{"compound": "InAl3As4", "space_group": "P-43m", "system": "interstitial Si, an ordered alloy", "method": "HSE06", "shortest Si–Al bond length, q = +2 [Å]": 2.66, "shortest Si–Al bond length, q = 0 [Å]": 2.31, "shortest Si–Al bond length, q = -2 [Å]": 2.35}